Calculated properties

H interstitial near the amorphous Al₂O₃/amorphous InGaZn₄O₇ interface (host a-InGaZn₄O₇, depth from interface 2: 4.4 Å, bonded neighbors: 1 O at q = +1, 1 In and 1 Zn at q = -1) was studied in HSE06 hybrid DFT (remark: one site in one model; one charge is only metastable; the glass itself may hold the carrier; its depth differs with its charge; this method missed its lab check), where its ε(+1/-1) − E_VBM, a-InGaZn₄O₇ equals 3.11 eV, its EC − Et (+1/-1, a-InGaZn₄O₇) equals -0.64 eV, its ε(+1/-1) − E_VBM, a-Al₂O₃ equals 3.34 eV and its EC − Et (+1/-1, a-Al₂O₃) equals 2.10 eV.